DFT results

compound  space group  method  E_onset (direct absorption, α = 1/μm) [eV]  theoretical onset energy in excess of the band gap Eg [eV]  E_onset (direct absorption, α = 10/μm) [eV]  optical absorption coefficient for vertical transitions at a wavelength of 589 nm [per μm]  ideal solar cell efficiency for a 0.5 μm thick absorber with direct absorption only [%]
Ba3ZrNb4O15  P4bm  r2SCAN shifted to the HSE06 gap  4.39  0.68  4.82  0.00  0.0